| Formula | Functional | Remark | Result |
|---|---|---|---|
| ZnSiAs₂ (100) [I4̄2d] covered by ZnGeAs₂ (100) [I4̄2d], coincidence cell 3 | HSE | not checked against measurements | barrier height for holes going from the film to the substrate 0.23 eV; barrier height for electrons going from the substrate to the film -0.42 eV |
| P63/mmc LiO(10-10) on R-3m MgCN2(01-12) | r2SCAN+rVV10 | - | work of separation W_sep 0.61 J/m2; shortest nearest-neighbor distance across the interface 1.91 Å; interface dipole barrier -1.28 eV |